Calculated properties

* rokühnite (H4FeO2Cl2), neutral V_Cl, 36-atom host supercell: PBE net spin magnetisation per cell 15 μB, max. atomic spin moment m_s 3.199 μB
* MnSe (manganese monoselenide) in R-3m, rhombohedral, neutral N_i, 28-atom host supercell: LDA (remark: doubtful: the moment doesn't fit the electron count, so bands are partly filled on this k-mesh) net spin magnetisation per cell 0.852 μB, max. atomic spin moment m_s 4.388 μB
* WO3 (tungstia) in Pm-3m, cubic, neutral O_i, 32-atom host supercell: LDA (remark: doubtful: the moment doesn't fit the electron count, so bands are partly filled on this k-mesh) net spin magnetisation per cell 2.22 μB, max. atomic spin moment m_s 1.134 μB
* wurtzite H4NF, neutral V_H (site 1 of 2), 36-atom host supercell: PBE+D3(BJ) net spin magnetisation per cell 1 μB, max. atomic spin moment m_s 0.913 μB
* NaNCO in R3m, neutral N vacancy, 52-atom cell: AM05 net spin magnetisation per cell 0.999 μB, max. atomic spin moment m_s 0.311 μB
* MoWS2Te2 in P3m1, trigonal, Fe_W, 1 in every 4 substituted: rev-vdW-DF2 net spin magnetisation per cell 2.003 μB, max. atomic spin moment m_s 1.880 μB
* ordered ZrS1.5Se0.5 in P3m1, trigonal, neutral V_Se, 24-atom host supercell: LDA (remark: doubtful: the moment doesn't fit the electron count, so bands are partly filled on this k-mesh) net spin magnetisation per cell 0.661 μB, max. atomic spin moment m_s 0.059 μB
* Al6C3N2 in R-3m, rhombohedral, S_N, 1 in every 6 substituted: PBEsol (remark: doubtful) net spin magnetisation per cell 0.005 μB, max. atomic spin moment m_s 0.000 μB
* B6P5N in Cm, Hg substituting for B (site 4 of 4), 1 in 24: r²SCAN net spin magnetisation per cell 0.924 μB, max. atomic spin moment m_s 0.173 μB
* MgCd2ZnS4 in P3m1, Mn substituting for Zn, 1 in 4: LDA net spin magnetisation per cell 4.993 μB, max. atomic spin moment m_s 4.186 μB
* cubic gallium monoarsenide, neutral Ga_As, 32-atom host supercell: r²SCAN (remark: doubtful: the moment doesn't fit the electron count, so bands are partly filled on this k-mesh) net spin magnetisation per cell 0.887 μB, max. atomic spin moment m_s 0.133 μB
* AuLa4LiO8 in Cmmm, orthorhombic, Ba_La (site 2 of 2), 1 in every 8 substituted: PBEsol+D3 (remark: doubtful) net spin magnetisation per cell 0.934 μB
* GaSc5N6 in P-3m1, trigonal, neutral V_Sc (site 3 of 3), 48-atom host supercell: PBEsol (remark: doubtful) net spin magnetisation per cell 0.938 μB
* HfSiO4 (hafnium(IV) silicate) in Cmmm, orthorhombic, P_O (next to 1 Si), doped with 25% phosphorus: r²SCAN net spin magnetisation per cell 1 μB, max. atomic spin moment m_s 0.423 μB
* Ta2O5 in Cmmm, neutral Ta vacancy, 28-atom cell: PBEsol (remark: doubtful: the moment doesn't fit the electron count, so bands are partly filled on this k-mesh) net spin magnetisation per cell 2.008 μB, max. atomic spin moment m_s 0.829 μB
* Bi2FeAlO6 in R3, neutral Al-on-Bi antisite defect (site 2 of 2), 40-site supercell: PBEsol (remark: not the ground state) net spin magnetisation per cell 20 μB, max. atomic spin moment m_s 3.943 μB
* ordered Ge0.5Si2.5N4 in Pm, monoclinic, O_N (site 6 of 8), 1 in every 24 substituted: PBEsol (remark: doubtful) net spin magnetisation per cell 0.424 μB, max. atomic spin moment m_s 0.035 μB
* Zn4Hg2Se5Te in P3m1, trigonal, Tl_Hg (next to 4 Se), doped with 25% thallium: r2SCAN+D3(BJ) (remark: doubtful: the moment doesn't fit the electron count, so bands are partly filled on this k-mesh) net spin magnetisation per cell 0.824 μB, max. atomic spin moment m_s 0.146 μB
* ordered Mg0.5Zn0.5O in R-3m, rhombohedral, neutral V_Zn, 28-atom host supercell: r2SCAN+D3(BJ) net spin magnetisation per cell 2 μB, max. atomic spin moment m_s 0.156 μB
* GeBi2Te4, neutral Te-on-Bi antisite in a sheet, under +1% of biaxial strain in its plane, 28-atom cell: PW91 (remark: doubtful: the moment doesn't fit the electron count, so bands are partly filled on this k-mesh) net spin magnetisation per cell 0.571 μB, max. atomic spin moment m_s 0.188 μB
* MoW3Se4Te4 in P3m1, trigonal, neutral V_W (next to 6 Se), 36-atom host supercell: optB88-vdW (remark: doubtful: the moment doesn't fit the electron count, so bands are partly filled on this k-mesh) net spin magnetisation per cell 0.952 μB, max. atomic spin moment m_s 0.136 μB
* GaB2As3 in P3m1, C substituting for B (site 1 of 2), 1 in 8: PBE0 (remark: doubtful) net spin magnetisation per cell 0.500 μB, max. atomic spin moment m_s 0.108 μB
* ZnMg5O6 in Amm2, orthorhombic, neutral V_Mg (site 2 of 5), 48-atom host supercell: PBEsol (remark: doubtful: the moment doesn't fit the electron count, so bands are partly filled on this k-mesh) net spin magnetisation per cell 1.109 μB, max. atomic spin moment m_s 0.180 μB
* pyrargyrite (silver orthothioantimonite) in R3c, rhombohedral, Si_Sb, 1 in every 4 substituted: PBE net spin magnetisation per cell 0.999 μB, max. atomic spin moment m_s 0.217 μB
* SnO2 (tin(IV) oxide) in Cmmm, orthorhombic, neutral V_Sn (site 2 of 2), biaxial ε_∥ = -2.4% on (110), 24 atoms/cell: PBEsol net spin magnetisation per cell 3.971 μB, max. atomic spin moment m_s 0.414 μB
* ordered Ge0.875Si0.125 in P3m1, trigonal, neutral V_Ge (site 3 of 7), 32-atom host supercell: PBE (remark: doubtful) net spin magnetisation per cell 0.324 μB, max. atomic spin moment m_s 0.034 μB
* Al2SeS in P-6m2, As substituting for S, 1 in 18: PBE+D3(BJ) net spin magnetisation per cell 1 μB, max. atomic spin moment m_s 0.139 μB
* NbTaNa2O6 in R-3, rhombohedral, neutral V_Nb, 40-atom host supercell: LDA net spin magnetisation per cell 5 μB, max. atomic spin moment m_s 0.588 μB
* ordered Mo0.5W0.5O3 in P4mm, tetragonal, P_O (next to 1 W), 8.33% P doping, +1.5% biaxial strain in the (001) plane: PBEsol (remark: doubtful: the moment doesn't fit the electron count, so bands are partly filled on this k-mesh) net spin magnetisation per cell 1.72 μB, max. atomic spin moment m_s 0.708 μB
* β-GaSe in P63/mmc, Sb substituting for Se, 1 in 16: r2SCAN+D3(BJ) (remark: doubtful) net spin magnetisation per cell 0.001 μB, max. atomic spin moment m_s 0.000 μB
* Mo4S6SeTe in Pm, monoclinic, Br_S (site 5 of 6), 1 in every 12 substituted: PBE+D3(BJ) (remark: doubtful) net spin magnetisation per cell 0.085 μB, max. atomic spin moment m_s 0.027 μB
* Ba4Ta2O9 in P63/m, neutral Ba vacancy (site 3 of 3), 30-atom cell: PBE net spin magnetisation per cell 2 μB, max. atomic spin moment m_s 0.253 μB